DFT results

r2SCAN+U gives NiSn(BO3)2 (R-3) a spontaneous magnetization of 0.25 T. DFT (r2SCAN) gives Ni₅SiB (No. 123) a spontaneous magnetization of 0.069 T and a degree of spin polarisation at the Fermi energy of -40 %.